Simulation summary

| Formula | Symmetry | System | Functional | Remark | Result |
|---|---|---|---|---|---|
| Si$_{0.5}$Ge$_{0.5}$(100)-(2×1):H surface (one H per dimer atom) | - | reaction Si-H* + HfCl4 → Si-HfCl3* + HCl (ligand exchange on a hydrogen-ended surface), surface supercell of 1.22 nm² | transition-state theory on r²SCAN+rVV10 | not checked against measurements; one random arrangement of the alloy; the products lie above the transition state | base-10 logarithm of the rate constant (s⁻¹) at 300 °C, with the adsorbed state as the initial state -1.0; base-10 logarithm of the rate constant (s⁻¹) at 400 °C, with the adsorbed state as the initial state 1.1 |
| gas-phase reaction SeH(NCO) → SeH + NCO | - | - | CCSD(T)//PBE0-D3(BJ) | not checked against measurements | BDE at 298 K 239.3 kJ/mol |
| model 2 of the amorphous HfO$_{2}$/amorphous SiO$_{2}$ heterostructure | - | O atom (bonded to 3 Hf at 2.04 to 2.22 Å; 6.1 Å into the amorphous HfO2 from the interface) in a stack | HSE06 ΔSCF | atoms' shifts narrowly missed their lab check; one small model of the interface | O 1s binding energy shift relative to the average inside the amorphous HfO$_{2}$ 0.24 eV |
| amorphous phase of InGaZnO$_{4}$ (270 K/ps quench) | - | Ga atom (bonded to 4 O; to 5 O without the defect; 2.28 Å from the defect) at an O vacancy (charge +2; the missing O was bonded to 1 In, 2 Ga and 1 Zn; nearest metals Ga at 2.1 Å, In at 2.2 Å, Ga at 2.3 Å, Zn at 2.4 Å and Ga at 3.6 Å) | DFT (r2SCAN) | such values missed their lab check; a learned potential made the glass; the sign means little, as η is near 1 | NQCC C_Q for Ga-71 17.3 MHz; electric-field-gradient (EFG) asymmetry η 0.96 |
| pseudomorphic Zn film on Au(110) | - | - | DFT (PBEsol) | the same calculation in r2SCAN+rVV10 missed its lab check on wetting; two layers have merged into one denser, buckled layer | film growth energy per atom for monolayer 3, referenced to the relaxed bulk metal -0.22 eV; energy to add 2 monolayers together from the unstrained bulk metal, per cell with one atom in each -0.35 eV |
| a-Al$_{2}$O$_{3}$ with a surface OH coverage of 7.2 per nm² | - | tetrakis(dimethylamido)hafnium adsorbed on a full inhibitor layer of aniline (bound by aniline + OH* → C6H6N* + H2O; 4.5 per nm²), supercell area of 1.11 nm² | optB88-vdW//r²SCAN+rVV10 | not checked against measurements; one patch of a glass that a learned potential made; the slab has a lower form | energy of molecular adsorption, with negative values meaning bound -0.94 eV |
| [TiF(H$_{2}$O)$_{5}$]2+ (solvent: water) | - | octahedral, S = 1/2 | ωB97M-V/SMD//B3LYP-D4 with no outer waters | - | Ti–F Wiberg bond index 0.81; lowest Ti–O(H2O) WBI 0.30; largest Ti–water Wiberg bond order 0.38 |
| dissociation of B(CF$_{3}$)⁺ into B⁺ and CF$_{3}$ in the gas phase | - | - | ωB97M-V//ωB97X-D3(BJ) | not checked against measurements | reaction energy for dissociation at 0 K 1.54 eV |
| monoclinic HfO$_{2}$ | #14 | O$_\text{i}$ defect, charge -1, spin 1/2, about C1 symmetry, nucleus: Hf with 8 O at 2.06 to 2.31 Å, 2.1 Å from the atom with the most spin | PBEsol on HSE06 geometries | this charge is never the stable one | Voronoi spin population of the atom -0.011 electrons |
| amorphous SiO2 with 4.1 OH per nm² | - | Si atom (in a molecule with no bond to the surface; bonded to 4 O) of intact adsorbed Si(OEt)4, coverage 0.69 per nm² | PBEsol ΔSCF on r²SCAN+rVV10 geometries | not checked against measurements; one small patch, and a learned potential made the glass; the surface is metastable, as it has a lower form | core-level Si 2p3/2 binding-energy shift (relative to Si bonded to 4 O in gaseous Si(OEt)4) 0.45 eV |
| free-standing 1T-ZrS$_{2}$ monolayer with an Zr interstitial inside the layer | - | - | rev-vdW-DF2 | a carrier spreads over the cell; the same atoms are lower as another defect; such values missed their lab check | ε(+/0) − E$_{v}$ 0.96 eV; E$_{c}$ − ε(+/0) 0.17 eV; ε(+1/0) − E$_{vac}$ -5.63 eV |
| technetium–rhodium neutral-atom pair in isolation | - | lowest electronic state found, interaction energy divided by the bare nuclear Coulomb repulsion | scalar-relativistic r²SCAN | not checked against measurements | Coulomb screening function at an internuclear distance of 0.7 Å 0.0234; Coulomb screening function at an internuclear distance of 0.8 Å 0.0155; Coulomb screening function at an internuclear distance of 0.9 Å 0.0101 |
| interstitial O$_{2}$ molecule in 1:3:6 amorphous In-Ga-Zn oxide (ratio In:Ga:Zn) | - | charge -2, as a peroxide ion, with O bonded to Zn at 2.12 Å, In at 2.21 Å, and O bonded to Zn at 2.01 Å, Ga at 2.02 Å | DFT (r2SCAN) | a learned potential made the glass | oxygen–oxygen bond length 1.485 angstrom; highest harmonic vibrational frequency of the defect atoms (host fixed) 866 1/cm; Bader charge averaged over those O atoms -0.70 e |
| Ge on B's site in free-standing monolayer h-BN | - | - | dielectric-dependent range-separated hybrid r²SCAN | - | charge state with the lowest formation energy at midgap E$_{F}$ 0.00 e; highest stable charge state 1 e; minimum stable charge state -1 e |
| Hf$_{0.5}$Zr$_{0.5}$O$_{2}$:Ca (Pca2₁, 3.12% cation-site substitution, 1.56% of O sites vacant for charge balance) | - | epitaxial constraint: polar phase (111), biaxial strain 0%, orientation of lowest energy for this phase, 1 SQS, Zr$_{16}$Hf$_{15}$CaO$_{63}$ | r²SCAN+rVV10 | - | effective coordination number of O 3.4; average bond length l$_{av}$ of O 2.137 angstrom |
| amorphous In-Zn-O with In:Zn = 2:1 | - | Zn atom (bonded to 4 O at 1.95 to 2.05 Å) (the lower in coupling of 2 such), defect-free, melt-quenched sample 1 | r²SCAN with semicore states | such values missed their lab check; a learned potential made the glass | C_Q(⁶⁷Zn) 17.5 MHz |
| cubic GaP | - | Ga$_\text{i}$ defect, charge +2, spin 1/2, about Td symmetry, nucleus: P with 4 Ga at 2.33 to 2.37 Å, 4.57 Å from the atom with the most spin, mean of 12 alike | hybrid DFT (HSE06) | the isotropic part lacks core polarization | ³¹P isotropic hyperfine interaction a$_{iso}$ 10.5 MHz; ³¹P anisotropic hyperfine coupling constant b (A∥ = a + 2b) 2.14 MHz |
| W(110), with half a layer of O in threefold hollows (2×1) | - | H2 adsorbed, 1.13 nm² cell | transition-state theory on rev-vdW-DF2//r²SCAN+rVV10 | not checked against measurements | log10 of the first-order rate constant for molecular desorption in s⁻¹ at 150 °C 11.8; log10 of the first-order rate constant for molecular desorption in s⁻¹ at 250 °C 11.8; log10 of the first-order rate constant for molecular desorption in s⁻¹ at 350 °C 11.7; log10 of the first-order rate constant for molecular desorption in s⁻¹ at 450 °C 11.7 |
| gas-phase ion-pair formation e⁻ + Sn(NEtMe)4 → Sn(NEtMe)3⁻ + NEtMe⁺ (rearranged) + e⁻ | - | - | B2GP-PLYP-D3(BJ)//ωB97X-D3(BJ) | not checked against measurements | minimum energy thermochemically required for the reaction at 0 K 5.34 eV |
| gas-phase dissociative ionization e⁻ + Bi(OtBu) → Bi + OtBu⁺ (rearranged) + 2 e⁻ | - | - | B2GP-PLYP-D3(BJ)//ωB97X-D3(BJ) | not checked against measurements | minimum energy thermochemically required for the reaction at 0 K 8.21 eV |
| SiBrCl$_{3}$ adsorbed on the Si-terminated TaSi$_{2}$(10-12) surface | - | - | rev-vdW-DF2 | - | change in zero-point vibrational energy (ZPVE) upon adsorption 0.02 eV; sum of net atomic Bader charges over the adsorbate -0.04 e; work function shift on adsorption at 1 adsorbate per 1.53 nm² -0.10 eV; highest-frequency harmonic mode of the adsorbate 589 1/cm |
| antipolar orthorhombic (Pbca) HfO2 with Ce on 12.5% of the cation sites, with the dopants filling adjacent cation planes in turn, normal to the polar phase's c axis | - | stress-free, Hf28Ce4O64 cell | DFT (PBEsol) | - | shortest cell edge in the pseudocubic setting 5.053 angstrom; median of the three pseudocubic lattice parameters 5.100 angstrom; longest pseudocubic lattice parameter 5.252 angstrom |
| SiCl$_{3}$I(a) → SiCl$_{3}$(a) + I(a) on the Si-terminated (112) face of the tetragonal polymorph of WSi$_{2}$ | - | - | rev-vdW-DF2 | - | r(Si···I) of the scissile bond in the transition structure 2.54 angstrom; imaginary frequency of the transition state (magnitude, rigid slab) 86 1/cm; Bader charge on the adsorbate in the transition state (net) -0.24 e; ZPE(TS) − ZPE(reactant state) -0.02 eV |
| surface reaction BH$_{2}$F_ads → BH$_{2}$_ads + F_ads on single-crystal Mo(321) | - | - | harmonic transition-state theory on rev-vdW-DF2 | this method missed its lab check on barriers | log10(k$_{1}$/s⁻¹), forward step, T = 200 °C 10.3; log10(k$_{1}$/s⁻¹), forward step, T = 300 °C 10.7; log10(k$_{1}$/s⁻¹), forward step, T = 400 °C 11.0; log10 of the reverse reaction rate per site in s⁻¹ at unit coverages and 300 °C -0.4; log10 of the reactive sticking coefficient at 300 °C 0.0 |
| first transition state in the aqueous cleavage of the Si-F bond of SiH(SiH3)2-F (a cluster model of silicon after a halogen's etch) by OH⁻ | - | 3 further explicit waters, etchant at 1 mol/L, associative path; at this point: Si-O forms and 2 H transfers | ωB97M-V/SMD//B3LYP-D4 | - | Si–F(leaving group) Wiberg bond index 0.53; IAO charge on the central Si atom 0.72 e; IAO atomic charge on the departing F atom -0.63 e; WBI(Si–O, forming) 0.14 |
| gaseous GaH3 | - | name: gallium trihydride | PBE0-D3(BJ)//ωB97X-D3(BJ) | not checked against measurements | ionization energy (adiabatic, cation in loosely held pieces) 10.09 eV; EA_vert 0.25 eV; adiabatic electron affinity E$_{ea}$ 0.36 eV; vertical photodetachment energy of the anion 0.88 eV |
| surface reaction CHCHCHC_ads → C$_{2}$H$_{2}$_ads + CHC_ads at the Al/Rh-terminated (110) surface of RhAl | - | - | rev-vdW-DF2 | a much lower path may exist | r‡(C–C), breaking bond 1.95 angstrom; imaginary frequency of the transition state (magnitude, rigid slab) 464 1/cm; Bader charge on the adsorbate in the transition state (net) -1.95 e; ZPE(TS) − ZPE(reactant state) -0.11 eV |
| free-standing defect-free H-phase MoS$_{2}$ monolayer with one Ru adatom, at 6% biaxial tensile strain | - | - | HSE06+rVV10 on r²SCAN+rVV10 geometries | the same calculation in r2SCAN+rVV10 missed its lab check | E$_{ads}$ at the most favorable site, referenced to the isolated atom, positive for binding 4.42 eV |
| polar orthorhombic (Pca21) Hf0.5Zr0.5O2 with Sr on 3.12% of the cation sites and compensating vacancies on 1.56% of the O sites | - | (001) film at -2% biaxial strain, one quasi-random Zr16Hf15SrO63 cell, single domain, axis 1 the long one and 3 along the polarization as counted from fluorite | DFT (LDA) | not checked against measurements | second-order elastic constant C44 90 GPa; second-order elastic constant C55 97 GPa; second-order elastic constant C66 136 GPa |
| amorphous In-Zn-O with In:Zn = 5:1 | - | In atom (bonded to 5 O; 2.78 Å from the defect) at interstitial H (charge -1; as a hydroxyl; nearest metals In at 2.6 Å, In at 2.7 Å, In at 2.8 Å, In at 2.9 Å and In at 2.9 Å) | HSE06 on r²SCAN geometries | such values missed their lab check, which had only other elements; a learned potential made the glass; it may ionize in a larger cell; metals trap two of the electrons, and in HSE06 such forms are almost never as stable as charge +1; includes a lasting rearrangement of the glass | QCC C_Q for In-115 -186 MHz |
| Ti$_{5}$Si$_{3}$ | #193 | Al$_\text{Ti}$ defect, most stable of the symmetry-inequivalent sites | optB86b-vdW on r²SCAN geometries | not checked against measurements | solution energy of Al relative to bulk Al and bulk Ti 1.20 eV |
| dissociative electron attachment to gas-phase BH(NH$_{2}$)$_{2}$ forming NH$_{2}$⁻ and BH(NH$_{2}$) | - | - | ωB97M-V//ωB97X-D3(BJ) | not checked against measurements | minimum energy thermochemically required for the reaction at 0 K 4.91 eV |